Simulation summary

initially bare Si(100), with buckled dimers (p(2×2)), after adding 10.2 Cl per nm², one impact of a neutral 25 eV H atom, incident along the normal, aimed at a point 0.1 Å from the highest Si atom, on a line that passes 1.85 Å from Cl 1.0 Å above the top and 0.10 Å from Si at the top, slab at 0 K, at the moment of the greatest force on the projectile
functional: RPBE on r2SCAN geometries
remark: not checked against measurements; the pseudopotentials make the closest collision's repulsion too low; one trajectory, not a mean
E_pot − E_pot(slab at rest, projectile at ∞): 23.59 eV